DFT results

Calculations on a Fe dopant on a Ni site in NiIn₂Te₄ [No. 82] (1 in 5) with PET-OMat-S (machine-learned potential) yield a substitution energy of 0.18 eV.

With hybrid DFT (HSE06), we obtain for a neutral Ga vacancy in YAu2GaAl [P4/nmm] (30-atom cell) a density of states within about 0.4 eV of the Fermi level of 0.374 states/eV per atom.

Calculations on SrMg₅In₂ [No. 71] with HISS yield a density of states within about 0.4 eV of the Fermi level of 0.318 states/eV per atom.

With hybrid DFT (HSE06), we obtain for a Pd₄AuSn(1 1 0) slab [No. 12] (7.1 Å film) a work function of 4.75 eV.

With DFT (r2SCAN), we obtain for a MgRh₂(101̄0) slab [No. 194] (8.8 Å film) a mean distance to the nearest neighbour of 2.619 Å, a distance between the film's outermost nuclei of 7.494 Å and a shortest distance between two atoms of 2.432 Å.

Calculations on a neutral Te vacancy (site 2 of 2) in Mn2TiCrTe6 [R3] (30-atom cell) with SCAN+rVV10 yield a density of states within about 0.4 eV of the Fermi level of 0.456 states/eV per atom, a spin polarisation near the Fermi level of 27.15 %, a net spin moment of the cell of 8.881 μB and a largest spin moment on one atom of 4.215 μB.

With r2SCAN+D4, we obtain for NaAg₂Cl₃ [No. 139] a mean electron effective mass of 0.33 electron masses.

Calculations on a C dopant on a N site in Hf₂ZrAgN [No. 10] (1 in 6) with hybrid DFT (HSE06) yield a density of states within about 0.4 eV of the Fermi level of 0.352 states/eV per atom.

With PBEsol+DMFT, we obtain for a neutral Fe-on-Ge antisite (site 2 of 3) in ZrFe₆Ge₆ [No. 191] (39-atom cell) (remark: not the ground state) a largest lasting moment of a d shell in the paramagnet of 2.400 μB and a largest instantaneous moment of a d shell of 2.709 μB.

With DFT-PBEsol, we obtain for a Ta₅W(0 1 0) slab [No. 65] (20.8 Å film) a density of states within about 0.2 eV of the Fermi level of 1.133 states/eV per atom.

With DFT-PBEsol, we obtain for CsRbO [No. 160] a mean electron effective mass of 0.36 electron masses.

With DFT (r2SCAN), we obtain for the (110) surface of MgHfPtZn [F-43m] (6.8 Å film) a mean distance to the nearest neighbour of 2.697 Å, a distance between the film's outermost nuclei of 5.126 Å and a shortest distance between two atoms of 2.578 Å.